Computed values

Rh (space group Fm3̄m), isolated 1.14 nm thick (100) slab, 6 atomic layers, with 6.9 Cl atoms/nm² adsorbed in an ordered layer on the top face by PBEsol on rescaled r²SCAN geometries (remark: not checked against measurements) → E_ads per Cl atom (vs. ½ Cl₂, negative = exothermic, ZPE excluded) -2.18 eV